Computed values

rhombohedral Ba2BiTaO6, +3% equibiaxial strain in (10-10) by PBEsol -> lattice constant c 15.09 Å, density 7.865 g/cm³, mean distance to the nearest neighbour 2.187 Å, shortest distance from Ta to its first shell of neighbours 1.994 Å, longest distance from Ta to its first shell of neighbours 2.015 Å, strain normal to the (10-10) plane -3.423 %
Ti3MoS8 in P-6m2, +1.6% uniaxial strain along [11-20] by PBE+D3(BJ) -> lattice constant c 23.44 Å, density 3.783 g/cm³, mean distance to the nearest neighbour 2.413 Å, shortest distance from S to its first shell of neighbours 2.409 Å, longest distance from S to its first shell of neighbours 2.432 Å, mean transverse strain -0.375 %
ScInO3 in R3c, -1.5% equibiaxial strain in (10-10) by PBEsol -> lattice constant c 14.22 Å, density 5.748 g/cm³, mean distance to the nearest neighbour 2.062 Å, shortest distance from O to its first shell of neighbours 2.041 Å, longest distance from O to its first shell of neighbours 2.282 Å, strain normal to the (10-10) plane 1.441 %
Zn2SnGeO6 in R3, +1.5% equibiaxial strain in (10-10) by PBE -> lattice constant c 13.95 Å, density 6.324 g/cm³, mean distance to the nearest neighbour 1.974 Å, shortest distance from O to its first shell of neighbours 1.920 Å, longest distance from O to its first shell of neighbours 2.337 Å, strain normal to the (10-10) plane -1.131 %
SnSi6C7 in R3m, +3% uniaxial strain parallel to [1-100] by PBEsol -> lattice constant c 54.15 Å, density 3.887 g/cm³, mean distance to the nearest neighbour 1.900 Å, shortest distance from C to its first shell of neighbours 1.846 Å, longest distance from C to its first shell of neighbours 2.054 Å, mean transverse strain -0.451 %
WSTe in P-6m2, +2.4% uniaxial strain parallel to [11-20] by PBE+D3(BJ) -> lattice constant c 12.90 Å, density 9.163 g/cm³, mean distance to the nearest neighbour 2.563 Å, shortest distance from S to its first shell of neighbours 2.435 Å, longest distance from S to its first shell of neighbours 2.457 Å, mean transverse strain -0.421 %
Pb2Si6C7Ge in P3m1, -2.4% equibiaxial strain in (0001) by rev-vdW-DF2 (remark: doubtful) -> lattice constant c 24.75 Å, strain normal to the (0001) plane 0.134 %
LiSbO2 in P4mm, +1.6% uniaxial strain parallel to [110] by rev-vdW-DF2 (remark: doubtful) -> lattice constant c 3.970 Å
AgCuAl2 in P4mm, -3% uniaxial strain parallel to [100] by PBEsol -> lattice constant c 7.701 Å, density 6.350 g/cm³, mean distance to the nearest neighbour 2.636 Å, shortest distance from Ag to its first shell of neighbours 2.717 Å, longest distance from Ag to its first shell of neighbours 2.818 Å, mean transverse strain 1.116 %
Zr4ZnGeC2 in P-6m2, +1.2% uniaxial strain parallel to [11-20] by PBE -> lattice constant c 14.06 Å, density 6.425 g/cm³, mean distance to the nearest neighbour 2.462 Å, shortest distance from C to its first shell of neighbours 2.293 Å, longest distance from C to its first shell of neighbours 2.318 Å, mean transverse strain -0.332 %
K4ZnBiAs in R3m, -1% equibiaxial strain in (10-10) by PBE -> lattice constant c 28.13 Å, density 2.910 g/cm³, mean distance to the nearest neighbour 3.033 Å, shortest distance from As to its first shell of neighbours 2.309 Å, longest distance from As to its first shell of neighbours 2.309 Å, strain normal to the (10-10) plane 0.579 %
SiGe in P-6m2, +0.8% equibiaxial strain in (10-10) by PBE -> lattice constant c 13.16 Å, density 3.740 g/cm³, mean distance to the nearest neighbour 2.429 Å, shortest distance from Si to its first shell of neighbours 2.407 Å, longest distance from Si to its first shell of neighbours 2.458 Å, strain normal to the (10-10) plane -0.345 %